Calculated properties

compound  space group  system  method  remark  result
amorphous oxide with a metal composition of In:Ga:Zn = 4:1:1  -  O atom (bonded to 3 In and 1 Ga; 2.86 Å from the defect) at an O vacancy with one H 4.1 Å away (charge -1; as H on metal; the missing O was bonded to 3 In and 1 Ga; the metals nearest to the vacant site are In at 1.6 Å, In at 1.7 Å, In at 2.5 Å, In at 3.3 Å and In at 3.4 Å)  r2SCAN  not checked against measurements; a learned potential made the glass; it may ionize in a larger cell; metals trap two of the electrons, and in HSE06 such forms are almost never as stable as charge +1; without the cell's charged background, about 0.2 eV higher per unit of positive charge; with the core hole its sign may differ  O 1s XPS binding energy shift (initial-state approximation) referenced to the mean of all O sites in the defect-free film -0.25 eV; O 1s binding energy shift without final-state effects, relative to the same atom in the absence of the defect -0.23 eV
polar orthorhombic HfO₂  Pca2₁  aluminum–vacancy complex (Al_Hf–V_O), charge 0, spin 1/2, on the O site with 4 Hf at a mean 2.18 Å, about C1 symmetry, nucleus: Hf with 6 O at 2.03 to 2.25 Å, 3.42 Å from the atom with the most spin  HSE06  hardly checked against measurements for such a metal; the electron may be partly the host's own; the orbital term is left out, and may be large; the isotropic part lacks core polarization  Hf-177 isotropic HFCC 23.5 MHz; ¹⁷⁷Hf anisotropic hyperfine parameter b (A∥ = a + 2b) 7.07 MHz
Pt₂Al₃  P3̄m1  oxygen in an interstitial position, with one Pt atom displaced off-site  PBEsol + defect scattering theory  not checked against measurements; less reliable, as a host atom has left its site; spin-orbit coupling would change it  orientationally averaged specific residual resistivity (dilute limit) 34.6 μΩ cm per at.%
Al2O3 on Ga-terminated GaSb(001)  -  Ga atom (bonded to 2 O at 1.91 to 1.95 Å and 2 Sb at 2.67 to 2.73 Å; 0.8 Å into the GaSb from the interface) in a stack  HSE06  one small model of the interface  Ga IAO charge (ground state) 0.50 e
initially bare Ru(0001), then modified (added O: 4.0 per nm²)  -  recoil ejection of Ru from the surface, kick along the outward normal to the Ru atom, which has 9 Ru-Ru and 1 Ru-O bonds to the surface and lies 1.13 Å below the highest atom, 0.76 nm² cell at 0 K, one trajectory after a recoil of 9.804 eV  r²SCAN molecular dynamics  -  pull-back force on Ru at 13.74 fs 4.01 eV/Å; pull-back force on Ru at 25.51 fs 2.35 eV/Å; pull-back force on Ru at 40.89 fs 2.60 eV/Å; pull-back force on Ru at 58.16 fs 2.80 eV/Å; pull-back force on Ru at 76.16 fs 2.18 eV/Å; pull-back force on Ru at 97.16 fs 1.93 eV/Å
Ge  -  carbon–phosphorus complex (C_Ge–P_Ge), M_tot = 1 μ_B at q = 0, M_tot = 0 μ_B at q = -1  HSE06  the pair isn't bound at some charges; such values missed their lab check  PL FWHM (0 K, hole capture, initial charge -1) 0.13 eV
In diffusing along the Σ11 (113)[11̄0] STGB of fcc Ir  -  -  RPBE  the same calculation in r2SCAN missed its lab check  segregation energy relative to the most stable site in bulk Ir (negative = favourable) -0.46 eV
scandium-doped HfO₂ in the polar Pca2_1 phase, Sc on 12.5% of cation sites with compensating V_O on 3.12% of O sites  -  film constrained in plane to the (111) net of the polar phase, biaxially strained by -2%, own lowest-energy orientation, alloy modeled by one Hf₂₈Sc₄O₆₂ SQS  r²SCAN+rVV10  not checked against measurements  shortest axis of the pseudocubic unit cell 5.008 Å; intermediate pseudo-cubic cell parameter 5.034 Å; largest pseudocubic lattice parameter 5.157 Å
α-Al₂O₃  -  gold in an interstitial position, charge 0, spin 1/2, about C1 symmetry, nucleus: O with 4 Al at 1.84 to 2.10 Å, 2.68 Å from the atom with the most spin  r²SCAN on HSE06 geometries  this charge is never the stable one; in a test radical the isotropic part was over 25% off the all-electron value  isotropic hyperfine parameter a for ¹⁷O -46.1 MHz; ¹⁷O dipolar hyperfine coupling T (A∥ = a_iso + 2T) -3.86 MHz
O_i near the m-HfO₂(001)/a-SiO₂ interface  -  monoclinic HfO₂ region, 0.1 Å from interface 1, coordination changing from 1 O at q = +2 to 2 Si at q = -2  HSE06  one site in one model; the defect moves or rebonds away from this site  total spin moment in charge state 0 0.00 μ_B; distance from the O atom to its nearest bonded neighbor, Si, in the 0 charge state 1.606 Å; IAO charge of the O atom, charge state 0 -0.94 e
SiHI₂ adsorbate on Si-terminated NiSi₂(111) bearing 8.7 Cl atoms nm⁻²  -  in-plane cell area 1.15 nm²  RPBE//rev-vdW-DF2  the same calculation in rev-vdW-DF2 missed its lab check on clean surfaces; the surface itself rearranges; an adsorbed state may be short-lived  ΔE_form with HI, SiH₄ and H₂ gases as the energy reference 0.85 eV; coverage-induced change in adsorption energy from the clean surface (positive if weaker) 2.39 eV
ordered Hf₀.₅Zr₀.₅O₂  Pc  carbon–lanthanum complex (C_O–La_Hf), polar orthorhombic phase, Hf and Zr in alternate (001) planes, charge 0, spin 1/2, on the O site with 2 Hf and 2 Zr at a mean 2.19 Å, about C1 symmetry, nucleus: La with 7 O at 2.29 to 2.79 Å and 1 C at 2.58 Å, part of the defect, 2.58 Å from the atom with the most spin  HSE06  this charge is never the stable one  N↑ − N↓ in the atom's Voronoi cell 0.017 electrons; Np↑ − Np↓ in the atom's PAW sphere 0.002 electrons; atomic d spin population ρd (PAW sphere) 0.006 electrons; Nf↑ − Nf↓ in the atom's PAW sphere 0.003 electrons
intermediate in the aqueous cleavage of the Si-C bond of Si(OH)2F-CH2SiH3 (a cluster model of SiC or SiCO) by H3PO4  -  3 further explicit waters, etchant at 1 mol/L, associative path; at this point: adduct  ωB97M-V/SMD//B3LYP-D4  -  Wiberg bond order between the central Si and the leaving C 0.76; charge of the central Si in Knizia's intrinsic atomic orbital scheme 1.83 e; IAO charge on the leaving C -1.12 e
4H-SiC  P63mc  Sc on Si's site next to a vacancy of C, on the hexagonal site of C and the quasi-cubic site of Si, net spin 0 μB at charge -1 and 1 μB at charge -2  HSE06 + one-dimensional multiphonon theory  the spin is unsure; a lower electronic state was found; such values missed their lab check badly, and real capture can be far faster  σn(T = 300 K) for direct multiphonon capture of an electron at a defect of charge -1 4.3e-18 cm²; σn(T = 150 K) for direct multiphonon capture of an electron at a defect of charge -1 1.4e-18 cm²; σn(T = 450 K) for direct multiphonon capture of an electron at a defect of charge -1 6.4e-18 cm²; electron capture coefficient Cn at room temperature by direct multiphonon capture, initial charge state -1 8.4e-11 cm³/s; apparent activation energy for thermally activated electron capture, from σn(T) near 300 K, capture at charge -1 0.03 eV
alpha-quartz SiO2  P3221  Ge on Si's site next to interstitial O, in its lowest form at each charge  DD-r²SCAN  the supercell may bias an open shell's anisotropy; not checked against measurements  formation energy shift per percent of tensile biaxial (001) strain, q = -1, at EF = EV -55 meV/%; strain sensitivity of the defect formation energy under [100] uniaxial tensile stress, signed minimum over orientations (q = -1, Fermi level at VBM) -35 meV/%; upper limit over orientations of the formation energy vs. tensile strain slope, uniaxial stress along [100], charge -1, Fermi energy at the valence band edge -8 meV/%
reaction Al(CH3CH(CH2)CH3)2(Me-amd)* → Al(CH3CH(CH2)CH3)(Me-amd)* + CH3CH(CH2)CH3* on Al-terminated NiAl(100)  -  Me-amd: N,N'-dimethylacetamidinate  RPBE//rev-vdW-DF2  this method puts whole depositions too far uphill  energy change of the surface reaction, each species adsorbed on its own -1.10 eV
gaseous MnCp(CO)2(CNMe)  -  name: dicarbonyl(cyclopentadienyl)(methyl isocyanide)manganese  B2GP-PLYP-D3(BJ)//ωB97X-D3(BJ)  not checked against measurements; the double hybrid and the other functionals disagree  vertical ionization energy 7.69 eV; IP_ad 7.72 eV
amorphous Ga2O3  -  Ga atom (bonded to 4 O; 3.74 Å from the defect) at interstitial H (charge +1; as a hydroxyl; nearest metals Ga at 2.5 Å, Ga at 2.5 Å, Ga at 2.8 Å, Ga at 2.9 Å and Ga at 3.2 Å)  r2SCAN  not checked against measurements; a learned potential made the glass; includes a lasting rearrangement of the glass; without the cell's charged background, about 0.2 eV higher per unit of positive charge; with the core hole its sign may differ  Ga 1s XPS binding energy shift (initial-state approximation) referenced to the mean of all Ga sites in the defect-free film 0.20 eV; Ga 1s binding energy shift without final-state effects, relative to the same atom in the absence of the defect -0.02 eV
NH/TiN(111) (1 ML, bulk-continuation N sites)  -  Ti atom (in F3Ti; bonded to 3 F, and to N of the surface) of the adsorbed product of the step N-H* + TiF4 → N-TiF3* + HF, coverage 1.08 × 10¹⁴ cm⁻²  r²SCAN ΔSCF on r²SCAN+rVV10 geometries  its lab check passed, but had no case like this; an idealized termination; the product may have lower forms; less sure for a transition metal in a compound  Ti 2p3/2 binding energy shift relative to the substrate peak 1.64 eV; Ti 2p3/2 CLS in the initial-state approximation, relative to the substrate peak 1.35 eV; Ti 2p3/2 core-level shift from the substrate line (final-state part only) 0.29 eV
GaN  -  cobalt dopant on a gallium site, charge +1, spin 5/2, about C3v symmetry, nucleus: Ga with 4 N at 1.94 to 1.96 Å, 5.2 Å from the atom with the most spin  r²SCAN on HSE06 geometries  the isotropic part lacks core polarization; in a test radical the isotropic part was over 25% off the all-electron value  gallium-69 contact hyperfine constant -1.81 MHz; anisotropic part (A∥ − a_iso)/2 of the ⁶⁹Ga hyperfine interaction 0.00 MHz
a-In-Zn-O (cation ratio In:Zn = 1:2)  -  O atom (bonded to 2 In and 2 Zn; to 2 In and 3 Zn without the defect; 2.65 Å from the defect) at an O vacancy (charge +2; the missing O was bonded to 1 In and 3 Zn; nearest metals Zn at 2.0 Å, Zn at 2.1 Å, Zn at 2.5 Å, In at 2.8 Å and In at 2.9 Å)  r2SCAN  not checked against measurements; a learned potential made the glass; includes a lasting rearrangement of the glass; without the cell's charged background, about 0.2 eV higher per unit of positive charge; with the core hole its sign may differ  O 1s XPS binding energy shift (initial-state approximation) referenced to the mean of all O sites in the defect-free film 0.32 eV; O 1s binding energy shift without final-state effects, relative to the same atom in the absence of the defect 0.42 eV
gas-phase protolysis transition state [NbBr₅···(CH₃)₃CNH₂]‡ leading to Nb((CH₃)₃CNH)Br₄ + HBr  -  along the singlet reaction coordinate  ωB97X-D3(BJ)  -  breaking Nb–Br bond length 3.01 Å; MBO of the breaking Nb–Br bond 0.48; breaking H–N bond length 1.62 Å; MBO of the breaking H–N bond 0.12; incipient Nb–N bond distance 2.03 Å; Mayer bond order between the bond-forming Nb and N atoms 0.91
rutile TiO₂  -  cobalt dopant on a titanium site, charge -2, spin 3/2, about D2h symmetry, nucleus: O with 2 Ti at 1.87 to 1.88 Å and 1 Co at 2.05 Å, 2.05 Å from the atom with the most spin, mean of 2 alike  HSE06  -  smallest-magnitude principal value of the ¹⁷O hyperfine tensor -11.3 MHz; intermediate-magnitude principal value of the ¹⁷O hyperfine tensor -12.6 MHz; ¹⁷O principal hyperfine coupling constant (largest in magnitude) -15.8 MHz; core-polarization contribution to the ¹⁷O isotropic hyperfine coupling constant 0.59 MHz
bare silicon (001) surface with a 2×1 reconstruction  -  band of the wag of GeH2 bonded to Ge (mixed with the wag of H bonded to Ge and Si; the higher in wavenumber of 2 such; one mode per cell) at the reacting site after the step Ge2H6(g) → Ge2H5* + H* (at the two atoms of one dimer (bare Ge and bare Ge)), in-plane cell area of 2.4 nm²  rev-vdW-DF2  the product may have lower forms  ν̃_harm 712 1/cm
gaseous AsOF2  -  name: difluorooxoarsenic  G0W0@ωB97X-D3(BJ)//ωB97X-D3(BJ)  not checked against measurements  BE of occupied level 13 (levels counted from the highest, degeneracies grouped) 30.2 eV; BE of occupied level 14 (levels counted from the highest, degeneracies grouped) 31.5 eV; BE of occupied level 15 (levels counted from the highest, degeneracies grouped) 37.6 eV; BE of occupied level 16 (levels counted from the highest, degeneracies grouped) 38.3 eV
a-Ga-Zn-O (cation ratio Ga:Zn = 1:5)  -  O atom (bonded to 1 Ga and 3 Zn; 2.99 Å from the defect) at interstitial H (charge -1; as H on metal; nearest metals Zn at 1.6 Å, Zn at 1.8 Å, Zn at 3.1 Å, Zn at 3.2 Å and Ga at 3.3 Å)  LAK on r²SCAN geometries  such values missed their lab check; a learned potential made the glass; usually not the lowest form at this charge  ¹⁷O quadrupole coupling constant (C_Q) 2.43 MHz
ZrO₂:Ce in the polar orthorhombic phase at 12.5% cation substitution, the dopants filling adjacent (100) cation planes in turn  -  Zr₂₈Ce₄O₆₄ supercell, cell shape and volume relaxed to zero stress  r2SCAN  not checked against measurements  direction-averaged optical permittivity 5.29
vapor-phase conversion of GeH₄ and Al(C₂H₅)₃ into GeH₃CH₂CH₃ and AlH(C₂H₅)₂ by exchange of ligands  -  -  r²SCAN-D4//ωB97X-D3(BJ)  not checked against measurements  ΔH of reaction at 298 K 10.7 kJ/mol
bixbyite In2O3  Ia-3  Mo on In's site next to interstitial H, on the In site with 6 O neighbours at a mean 2.19 Å, net spin 1 μB at charge +3 and 2 μB at charge +2  HISS  the pair isn't bound at some charges; such barriers missed their lab check, and real ones can be far lower  classical electron trapping barrier from configuration-coordinate potential energy curves, defect charge +3 before capture 0.00 eV; Marcus barrier for electron capture in charge state +3 0.00 eV
Rh(Me-amd)(CO)₂* -> Rh(CH₃NC(CH₃)NCH₂)(CO)₂* + H* on Rh(111) with 11.4×10¹⁴ Al cm⁻² preadsorbed  -  1.57 nm² cell, Me-amd: N,N'-dimethylacetamidinate  optB88-vdW//rev-vdW-DF2  the same calculation in rev-vdW-DF2 missed its lab check on clean surfaces' barriers; the layer has a lower arrangement that the search missed; the surface itself rearranges; the search may have missed a lower arrangement of the layer; it binds differently on the clean surface  transition-state destabilisation relative to the clean surface, both energies referenced to the gas (positive = less stable) -0.08 eV
shorted capacitor of polar (Pca21) Hf0.5Zr0.5O2 (001) on Ti-ended TiN(111) and under RuAl(110)  -  8 cation planes thick, ordered alloy, rock-salt TiN and CsCl-type RuAl strained to fit the film, abrupt single-domain model, polarization counted from cubic fluorite, polarized toward the top interface  r²SCAN+rVV10  not checked against measurements  film-center-to-bulk ratio of out-of-plane polarization 113 %
gas-phase ion-pair formation e⁻ + Ga(SiMe3)Cl2 → Ga(SiMe3)Cl⁺ (rearranged) + Cl⁻ + e⁻  -  -  CCSD(T)//ωB97X-D3(BJ)  not checked against measurements  thermodynamic threshold (T = 0 K) 6.23 eV